| Crystal | System | Theory | Remark | Electric quadrupole interaction constant C_Q(⁶⁷Zn) [MHz] | Electric-field-gradient (EFG) asymmetry η |
|---|---|---|---|---|---|
| low-density amorphous structure of InGaZnO$_{4}$ at 5.24 grams per cubic centimetre | Zn atom (neighbours O at 1.87, 1.96 and 2.06 Å; H at 1.65 Å; nearest metal Ga at 2.76 Å; 1.65 Å from the defect) at an O vacancy holding one H (charge +1; as H on metal; the missing O was bonded to 2 In and 2 Zn; nearest metals Zn at 1.7 Å, In at 2.3 Å, Zn at 2.4 Å, In at 2.8 Å and Zn at 4.3 Å) | LAK on r2SCAN geometries | such values missed their lab check; a learned potential made the glass; includes a lasting rearrangement of the glass | 18.9 | 0.81 |